Ba2Ac2Mn4O11 [Cmmm] was studied in r²SCAN+U, where its mean Bader charge (Ba) equals 1.58 e, its mean Bader charge (Mn) equals 1.76 e, its mean Bader charge (Ac) equals 2.26 e and its mean Bader charge (O) equals -1.34 e.